r2SCAN predicts that the (131) surface of PdPtInPb [Cmcm] has a surface energy γ of 0.76 J m⁻².

r²SCAN, with faces that a learned potential relaxed and DFT didn't predicts that Heusler Cu2ZrAl (face: (1 0 0)) has an energy of formation of a 5 nm nanocrystal based on surface slabs optimised with an ML potential instead of DFT of -0.153 eV/atom.

RPBE predicts that a (0 0 1) slab of K2Hf4Zr2C3O6 [C2/m] (slab: large) has a ΔE_CO* (RPBE) of -0.24 eV.

HSEsol predicts that LuHfTaO6 [P212121] has a magnetic moment per atom of 0.00 Bohr magnetons per atom.